[NbO(OH)(H2O)4]2+ (solvent: water), octahedral, singlet | B3LYP-D4/C-PCM with 12 explicit outer waters | mean bond length from Nb to oxo 1.728 Å | mean bond length from Nb to hydroxide 1.898 Å | mean bond length from Nb to water 2.168 Å | mean number of hydrogen bonds donated to the outer waters 9 | mean number of hydrogen bonds accepted from the outer waters 1.5